{"compound": "triclinic AgPuP₂O₈", "space_group": "P1̄", "method": "r2SCAN+U", "shortest P–O bond length [angstrom]": 1.51, "shortest Ag–O bond length [angstrom]": 2.08, "shortest Pu–O bond length [angstrom]": 2.20}
{"compound": "tetragonal IrRu₄Ti₅", "space_group": "P4/mmm", "method": "r²SCAN", "shortest Ti–Ru bond length [angstrom]": 2.63, "shortest Ti–Ir bond length [angstrom]": 2.69}
{"compound": "tetragonal Pt₁₂PdCr₃", "space_group": "P4/mmm", "method": "r²SCAN", "shortest Cr–Pt bond length [angstrom]": 2.72, "d_NN(Pt–Pt) [angstrom]": 2.74, "shortest Pd–Pt bond length [angstrom]": 2.76}
{"compound": "monoclinic Fe₂MnCsBr₈", "space_group": "Cm", "method": "r2SCAN+U+rVV10", "shortest Fe–Br bond length [angstrom]": 2.33, "shortest Mn–Br bond length [angstrom]": 2.59, "shortest Cs–Br bond length [angstrom]": 3.56}